DFT results

We ran DD-RSH-CAM on Cd replacing Mg (CdMg) in tetragonal ordered Mg$_{0.5}$Zn$_{0.5}$Se (P$\bar{4}$m2, no. 115) (an ordered alloy) and found that its r$_{min}$(Cd–Se), charge state q = +2 is 2.49 angstrom, its displacement of Cd from the lattice site in charge state +2 is 0.63 angstrom, its r$_{min}$(Cd–Se), charge state q = 0 is 2.60 angstrom and its displacement of Cd from the lattice site in charge state 0 is 0.01 angstrom.